Simulation summary

Calculations on the etch step (*O)3SiF + HF(g) → (*O)2SiF2 + *OH (HF breaking the Si-O back bond, with a neighbouring group of the surface as the proton's relay) on amorphous SiO₂ with a free OH density of 1.4 nm⁻² (at the Si that starts bonded to F at 1.58, O at 1.62, O at 1.64 and O at 1.66 Å, whose 1.62 Å bond breaks, 1.45 nm² cell) with rev-vdW-DF2//r²SCAN+rVV10 (remark: r2SCAN+rVV10 missed its lab check on barriers; one patch of a glass that a learned potential made; one site of one small amorphous model; the surface is metastable, as it has a lower form) yield an activation barrier (from the adsorbed state) of 1.59 eV, a transition-state energy (relative to the separated reactants) of 1.21 eV and a reverse barrier of 2.20 eV.

Calculations on the reaction O-H* + HfCl4 → O-HfCl3* + HCl on amorphous Ta₂O₅ with 4.7 OH/nm² (1.27 nm² cell) with rev-vdW-DF2//r²SCAN+rVV10 (remark: r2SCAN+rVV10 missed its lab check on barriers; a lower path may exist; one patch of a glass that a learned potential made; the slab has a lower form) yield an activation barrier (from the adsorbed state) of 0.70 eV and a transition-state energy (relative to the separated reactants) of -1.14 eV.

Calculations on the ligand transfer O* + SO2Cl2 → O-SO2Cl* + Cl*, which hands Cl to a top Ti atom (originally bonded to 5 O) on bare anatase TiO2(101) (1.55 nm² cell) with r²SCAN+rVV10 (remark: not checked against measurements) yield an activation barrier (from the adsorbed state) of 1.12 eV, a transition-state energy (relative to the separated reactants) of 0.45 eV, a reverse barrier of 2.09 eV and an overall barrier (largest rise from any state to a later one) of 1.12 eV.

Calculations on the reaction SiH2Cl2(g) → SiH2Cl* + Cl* (dissociative adsorption) at the two atoms of one dimer (bare Si and bare Si) on H-terminated Si(001)-(2×1) apart from the reaction site, with one subsurface C atom directly below the reaction site (2.36 nm² cell) with HSE06-D3(BJ)//r²SCAN+rVV10 (remark: r2SCAN+rVV10 missed its lab check on barriers) yield an activation barrier (from the adsorbed state) of 0.00 eV, a transition-state energy (relative to the separated reactants) of -0.63 eV, a reverse barrier of 2.08 eV and an overall barrier (largest rise from any state to a later one) of 0.00 eV.

Calculations on the etch step (*Si)GeHCl2 + H2O(g) → *SiH + GeHCl2(OH)(g) (H2O breaking the last Ge-Si back bond) on Si(111), with one H on each top Si atom (1.15 nm² cell) with r²SCAN+rVV10 (remark: this method missed its lab check on barriers) yield an activation barrier (from the adsorbed state) of 2.02 eV, a transition-state energy (relative to the separated reactants) of 1.75 eV and a reverse barrier (from the adsorbed products) of 1.71 eV.

Calculations on the reaction Cl* + H* → HCl(g) (recombinative desorption) at the two atoms of one dimer (Ge-Cl and Ge-H) on otherwise clean Ge(001)-2×1 with an in-plane strain of −3.0% (2.41 nm² cell) with RPBE//r²SCAN+rVV10 (remark: r2SCAN+rVV10 missed its lab check on barriers) yield an activation barrier of 1.43 eV, a reverse barrier (from the adsorbed products) of 0.16 eV and an overall barrier (largest rise from any state to a later one, desorption included) of 1.43 eV.

Calculations on the reaction NH2* + FC6H4NH2 → C6H5FN* + NH3 on amorphous Si₃N₄ surface with 4.3 NH₂ nm⁻² and 4.3 NH nm⁻² (1.16 nm² cell) with ωB97M-V//r²SCAN+rVV10 (remark: r2SCAN+rVV10 missed its lab check on barriers; its edge-sharing tetrahedra may be unusually reactive; one patch of a glass that a learned potential made; the adsorbed and transition states count from slightly different forms of the surface; the slab has a lower form) yield an activation barrier (from the adsorbed state) of 1.92 eV.

With RPBE//r²SCAN+rVV10, we obtain for the reaction Hhfac → C5HF6O2* + H* (by C-H scission; Hhfac = hexafluoroacetylacetone (enol)) on bare Mo(110) surface (1.12 nm² cell) (remark: r2SCAN+rVV10 missed its lab check on barriers) an activation barrier (from the adsorbed state) of 0.54 eV and a transition-state energy (relative to the separated reactants) of -0.52 eV.

With rev-vdW-DF2//r²SCAN+rVV10, we obtain for the reaction HBpin → C6H12BO2* + H* (by C-H scission, on the surface's metal atoms; HBpin = pinacolborane) on bare TiN(100) (1.16 nm² cell) (remark: r2SCAN+rVV10 missed its lab check on barriers) an activation barrier (from the adsorbed state) of 2.10 eV and a transition-state energy (relative to the separated reactants) of 0.66 eV.

With r²SCAN+rVV10, we obtain for the reaction Sn (second layer) + Si (top layer) → Sn (top layer) + Si (second layer) (direct exchange between the top two layers; the two bonded atoms swap places directly, with no adatom or vacancy to help) on H/Si(001)-(2×1) (2.36 nm² cell) (remark: not checked against measurements) an activation barrier of 3.11 eV, a reverse barrier of 3.07 eV and an overall barrier (largest rise from any state to a later one) of 3.11 eV.

Calculations on the reaction O-H* + O-ZrCl3* → (O)2ZrCl2* + HCl (later ligand exchange; following O-H* + ZrCl4 → O-ZrCl3* + HCl; the grafted Zr is bonded to one O and one OH of the surface) on amorphous InGaZnO₄ with 6.9 OH/nm² (1.16 nm² cell) with r²SCAN+rVV10 (remark: this method missed its lab check on barriers; a higher saddle may lie on the way; a lower path may exist; no saddle was found; one patch of a glass that a learned potential made) yield an activation barrier of 1.53 eV.

Calculations on the reaction O-H* + MoCl5 → O-MoCl4* + HCl (first ligand exchange) on (0001)-oriented α-Al₂O₃ with a hydroxylated surface, 15.3 bridge-bonded OH per nm² (1.37 nm² cell) with HSE06-D3(BJ)//r²SCAN+rVV10 (remark: r2SCAN+rVV10 missed its lab check on barriers) yield an activation barrier (from an intermediate) of 0.53 eV, a transition-state energy (relative to the separated reactants) of -1.42 eV, a reverse barrier (from an intermediate) of 0.83 eV and an overall barrier (largest rise from any state to a later one, desorption included) of 0.67 eV.

With RPBE//r²SCAN+rVV10, we obtain for the reaction O-H* + SnI4 → O-SnI3* + HI (first ligand exchange) on hydroxylated β-Ga₂O₃(010) surface (5.8 terminal OH nm⁻², 5.8 bridging OH nm⁻²) (1.37 nm² cell) (remark: r2SCAN+rVV10 missed its lab check on barriers; a higher saddle may lie on the way) an activation barrier (from an intermediate) of 0.67 eV, a transition-state energy (relative to the separated reactants) of 1.47 eV, a reverse barrier (from an intermediate) of 0.16 eV and an overall barrier (largest rise from any state to a later one, desorption included) of 1.47 eV.

With r²SCAN+rVV10, we obtain for the reaction SiH2(g) → SiH2* (addition to dangling bonds; the Si atom bridges the two sites) at the two atoms of one dimer (bare Ge and bare Ge) on clean Si(001)-2×1 (2.36 nm² cell) (remark: this method missed its lab check on barriers; no saddle was found) an activation barrier (from the start of the path) of 0.00 eV.

Calculations on the ligand transfer Cl* + Zn(C2H5)2 → C2H5* + ZnCl(C2H5), which hands C2H5 to a top Hf atom (originally bonded to 4 O and 3 Cl) on surface-chlorinated monoclinic HfO₂(1̄11) (Cl coverage: 9.2 atoms/nm²) (1.31 nm² cell) with HSE06-D3(BJ)//r²SCAN+rVV10 (remark: r2SCAN+rVV10 missed its lab check on barriers; a lower path may exist; includes the strain of a crowded layer; the products lie above the transition state; the saddle covers only part of the step) yield an activation barrier (from the adsorbed state) of 1.07 eV and a transition-state energy (relative to the separated reactants) of 0.40 eV.

Calculations on the reaction Ga(CH3)3(g) → Ga(CH3)2* + CH3* (dissociative adsorption; Ga(CH3)2 goes to the N atom and CH3 to the Ga atom) at two top atoms that surface each other across a trough (bare Ga and bare N) on clean GaN(10-10) (1.32 nm² cell) with HSE06-D3(BJ)//r²SCAN+rVV10 (remark: r2SCAN+rVV10 missed its lab check on barriers) yield an activation barrier (from the adsorbed state) of 0.02 eV, a transition-state energy (relative to the separated reactants) of -1.77 eV and a reverse barrier of 0.35 eV.

Calculations on the reaction C2F3O* → CF3* + CO* at a full inhibitor layer of CF3COOH (bound by CF3COOH → C2OF3* + O* + ½ H2; 3.4 per nm²) on bare W(110) surface (1.48 nm² cell) with r²SCAN+rVV10 (remark: this method missed its lab check on layers' densities and losses) yield an activation barrier of 1.90 eV.

Calculations on the reaction AsH3(g) → AsH2* + H* (dissociative adsorption; AsH2 goes to the Ga atom and H to the Si atom) at the two atoms of one dimer (bare Si and bare Ga) on clean Si(001)-2×1 (2.36 nm² cell) with RPBE//r²SCAN+rVV10 (remark: r2SCAN+rVV10 missed its lab check on barriers; a lower path may exist; the adsorbed state is at another site) yield an activation barrier (from the adsorbed state) of 0.82 eV.

With r²SCAN+rVV10, we obtain for the etch step HBr(g) → Br (on 1 Al and 2 Ni) + H (on 1 Al and 1 Ni) (HBr breaking its H-Br bond) on adsorbate-free NiAl(110) (0.92 nm² cell) (remark: not checked against measurements) an activation barrier (from the adsorbed state) of 0.05 eV, a transition-state energy (relative to the separated reactants) of -0.24 eV and a reverse barrier of 1.41 eV.

Calculations on the reaction iPrOH → OiPr* + H* (by O-H scission; iPrOH = isopropanol) on bare Cu(111) surface (0.88 nm² cell) with RPBE//r²SCAN+rVV10 (remark: r2SCAN+rVV10 missed its lab check on barriers) yield an activation barrier (from the adsorbed state) of 1.33 eV and a transition-state energy (relative to the separated reactants) of 1.56 eV.

Calculations on the reaction O-H* + Hf(NMe2)4 → O-Hf(NMe2)3* + HNMe2 (with further changes of bonds; Hf(NMe2)4 = tetrakis(dimethylamido)hafnium) on a-Si₂N₂O with mixed termination (1.7 NH₂ + 3.4 OH + 3.4 NH per nm²) (1.18 nm² cell) with ωB97M-V//r²SCAN+rVV10 (remark: r2SCAN+rVV10 missed its lab check on barriers; crowded by its periodic images; its edge-sharing tetrahedra may be unusually reactive; one patch of a glass that a learned potential made; the adsorbed molecule has a nearly broken bond; the slab has a lower form) yield an activation barrier (from the adsorbed state) of 0.00 eV.

Calculations on the reaction Si-Si + HF → Si-F + H-Si of one molecule with one Si-Si bond in H₁₂Si₁₀₈ model of a-Si:H with 10% H (at the bond with the lowest transition state found) with r²SCAN+rVV10 (remark: barely checked against measurements; a learned potential made the glass; probably about 0.2 eV too low, to judge by coupled cluster on molecules) yield an activation barrier (from the molecule's lowest state beside the bond) of 0.29 eV.

Calculations on the reaction O-H* + O-ZnEt* → (O)2Zn* + C2H6 (later ligand exchange; following O-H* + ZnEt2 → O-ZnEt* + C2H6; the grafted Zn is bonded to one O and one OH of the surface) on hydroxylated bixbyite In₂O₃(111) with 3.4 bridging OH/nm² (1.78 nm² cell) with r²SCAN+rVV10 (remark: this method missed its lab check on barriers; may be largely strain; the saddle covers only part of the step) yield an activation barrier of 1.54 eV and a reverse barrier (from the adsorbed products) of 0.56 eV.

Calculations on the reaction H2 → H* + H* on bare WC(0001), ending in W (0.88 nm² cell) with r²SCAN+rVV10 (remark: this method missed its lab check on barriers) yield an activation barrier (from the adsorbed state) of 0.18 eV and a transition-state energy (relative to the separated reactants) of -0.35 eV.

Calculations on the ligand transfer Cl* + H(Me2amd) → Me2amd* + HCl (Me2amd = N,N'-dimethylacetamidinate), which hands Me2amd to a top Cu atom (originally bonded to 3 Cl) on CuCl (110) (1.60 nm² cell) with HSE06-D3(BJ)//r²SCAN+rVV10 (remark: r2SCAN+rVV10 missed its lab check on barriers; a higher saddle may lie on the way; the whole slab distorted, so it may not be the real surface) yield an activation barrier (from the adsorbed state) of 1.85 eV, a transition-state energy (relative to the separated reactants) of 0.52 eV and a reverse barrier (from an intermediate) of 0.34 eV.

Calculations on the reaction Al-O + H2O → Al-OH + H-O of one molecule with one Al-O bond in amorphous Al3O3N (at one 1.79 Å bond picked as typical, with the attacked Al bonded to 2 O and 2 N, and the leaving O to 3 Al at angles of 89° and 131° to the bond) with rev-vdW-DF2 on r²SCAN+rVV10 geometries (remark: barely checked against measurements; a learned potential made the glass; other bonds change too; probably about 0.2 eV too low, to judge by coupled cluster on molecules; the search is unsure in glasses with a metal; includes the molecule's move from another atom, where it may react more easily; the attacked bond doesn't fully break) yield an activation barrier (from the molecule's lowest state beside the bond) of 0.56 eV.

With HSE06-D3(BJ)//r²SCAN+rVV10, we obtain for the ligand transfer F* + HCl → Cl* + HF, which hands Cl to a top Sc atom (originally bonded to 5 F) on five-coordinate site of ScF₃(100) (1.62 nm² cell) (remark: r2SCAN+rVV10 missed its lab check on barriers; a barrierless path may exist; a higher saddle may lie on the way; a lower path may exist; the saddle covers only a later part of the step; the saddle may be that of another motion) an activation barrier (from the start of the path) of 0.75 eV, a transition-state energy (relative to the separated reactants) of -0.18 eV and an overall barrier (largest rise from any state to a later one, desorption included) of 0.98 eV.